DFT results

[r2SCAN] Al1 La1 Mo1 O6 (space group P312): bulk over shear modulus = 2.74, longitudinal sound speed = 6.56 km/s, transverse sound speed = 3.25 km/s, mean sound speed = 3.65 km/s, Debye temperature = 465 K, minimum lattice thermal conductivity = 1.3 W/(m K)
[r²SCAN+rVV10] Ag1 F6 Ti1 (space group C2/m): nearest neighbours (Ti–F) = 1.83 Å, nearest neighbours (Ag–F) = 2.09 Å
[r²SCAN+rVV10] Cl3 La6 Ni1 Ru2 (space group C2/m): absorption of a small sphere in water (400 to 700 nm) = 13 μm²/μm³, absorption of a small sphere in water (700 to 1350 nm) = 7.2 μm²/μm³
[r2SCAN] GdCmZr₂O₇ (space group Imma): sizes of spin moments (with spin-orbit coupling, Gd) = 6.82 μB, sizes of spin moments (with spin-orbit coupling, Cm) = 6.21 μB